First-principles data

Task: estimate the PBEsol result for orthorhombic NiSr₂TeO₆ (space group Immm, orthorhombic) (↑↑↓).
Answer: mean nearest-neighbor separation 2.111 Å

Task: estimate the r2SCAN result for monoclinic PbSi₆CGe₆ (space group Cm, monoclinic) (-1% isotropic strain within the (001) plane).
Answer: a 16.63 Å, unit-cell parameter b 3.805 Å, cell parameter along the c axis 9.546 Å, density ρ 4.875 g/cm^3, mean nearest-neighbor separation 2.276 Å and shortest Si–neighbor distance in the first coordination shell 1.935 Å